Q: What does a fit to the RPA's screening (on r2SCAN's bands) give for Be₅Sb₂Te₄ [#141]?
A: The range-separation parameter is 1.19 Å⁻¹.

Q: What does r2SCAN+rVV10 give for Ac3TlO [Pm-3m]?
A: The volume per atom is 29 Å³ per atom.

Task: estimate the r2SCAN+rVV10 result for PbTi₂O₆ [#162].
Answer: net magnetization 0.0 μ_B/atom

Q: What does r²SCAN give for NiTi₁₁O₂₄ [#12]?
A: The volume per atom is 11 Å³ per atom.

Task: estimate the r²SCAN result for LuV₃₀C₃₀H [#148].
Answer: shear modulus G 205 GPa and Young modulus 499 GPa

Task: estimate the r²SCAN result for ZrVC₂ [#194].
Answer: largest atomic magnetic moment 0.50 Bohr magnetons, saturation magnetisation μ_0M_s 0.18 T, absolute DOS spin polarization at E_F 5 % and min(E_non-FM) − E_FM 15 meV per magnetic atom

Task: estimate the r²SCAN result for the (01-11) surface of MgPtCdGa [#164].
Answer: surface formation energy 1.1 J/m²

Q: What does HSE give for Sr3LuInO6 [R-3c]?
A: The calculated bandgap is 4.8 eV.

Task: estimate the r²SCAN result for Fe₈AuAl [#123].
Answer: formation energy per atom -0.1 eV/atom

Q: What does r2SCAN+U give for TiV₄O₁₂ [#198]?
A: The net magnetization is 0.0 μ_B/atom.

Task: estimate the r²SCAN result for CsZr₂N₃ [#194].
Answer: calculated min. direct gap 2.10 eV

Task: estimate the r²SCAN result for Cs₂CaLa₂Ti₄O₁₃ [#36].
Answer: bulk modulus B_0 68 GPa

Q: What does r²SCAN give for Ba2YOsO6 [Fm-3m]?
A: The density ρ is 7.36 g cm⁻³, the decomposition energy (negative if stable) is -100 meV atom⁻¹ and the cohesive energy E_c is 6.11 eV/atom.

Q: What does HSE give for K₁₉InSn(CN₂)₁₁ [#1]?
A: The calculated min. direct gap is 3.70 eV and the bandgap calculated with spin–orbit coupling (SOC) is 3.64 eV.

Task: estimate the a learned potential, on a structure that the potential relaxed and DFT didn't result for BaSrSc4Au6Ge6 [P3].
Answer: mean atomic volume of the structure optimised with a machine-learned potential and not with DFT 20.48 Å³ per atom, MLIP formation energy (MLIP-relaxed structure, no DFT relaxation) -0.660 eV/atom and machine-learned force field energy above the hull of competing phases (MLFF-optimised geometry, not optimised by DFT) 79 meV atom⁻¹

Task: estimate the HSE result for TaAsO₄ [#82].
Answer: calculated min. direct gap 4.92 eV and bandgap calculated with spin–orbit coupling (SOC) 4.85 eV